Compound	Case	Method	Remark	net Cu deposition per ALD cycle at 300 °C [atoms/nm²]	net Cu deposition per ALD cycle at 400 °C [atoms/nm²]
thermal atomic layer deposition of Cu on Cu(111) using [CuCl]3 and N<sub>2</sub>H<sub>4</sub>	doses: 10 Pa for 2 s then 100 Pa for 10 s, with 5 s purges	a mean-field microkinetic model on rev-vdW-DF2 (worse than guessing on published processes)	this model missed its lab check; growth may be false or begin too cold, as the functionals may put it too far downhill; self-limited growth	3.3	7.4